Simulation summary

Formula & Space group & Case & Functional & a [Å] & Doped-site bond distance d_avg, averaged over the 8 nearest neighbours [Å] & Relative change in volume per atom [%] \\
\hline
cubic TaCo2Al & Fm-3m & Si incorporated on the Al sublattice (Si_Al), 1 of 8 replaced & DFT (PBEsol) & 5.879 & 2.508 & -0.460 \\